First-principles data

compound & space group & system & functional & calculated energy gap [eV] \\
\hline
W$_2$MoO$_9$ & Cmmm & 2.5 GPa & HSE06@PBE & 1.8 \\
indium monoselenide & - & two-dimensional crystal, in-plane uniaxial ε = +1.6%, ⊥ shortest lattice translation & DFT (PBE) & 1.3 \\
Cs$_2$SnGeCl$_6$ & P4/mmm & - & HSE06@PBE & 0.7 \\
MgTaNbO$_6$ & P4$_2$nm & biaxially strained by +2.25% in the (001) plane & HSE06@PBE & 4.3 \\
Sn2S2SeTe & P3m1 & +2.25% shear strain between [11-20] and [1-100] & PBE+D3(BJ) & 0.0 \\
AlWMo$_2$ & P2/m & biaxially strained by -0.8% in the (100) plane & r2SCAN meta-GGA & 0.0 \\
Pb$_6$S$_5$Se & P$\bar{3}$m1 & - & HSE06@PBE & 0.6 \\
In$_3$Ga$_2$Al$_3$P$_8$ & Cm & biaxially strained by -0.75% in the (001) plane & PBE0@PBE & 2.7 \\
AgCuO & Cmme & - & GW (G0W0 from PBE) & 0.8 \\
SnPtS4 & P-3m1 & - & HSE06@PBE & 1.3 \\
platinum diselenide & - & two-dimensional crystal & DFT (PBE) & 1.4 \\
ZrTiSe2S2 & P3m1 & +1% biaxial strain in the (0001) plane, other dimensions held & PBE+D3(BJ) & 0.0 \\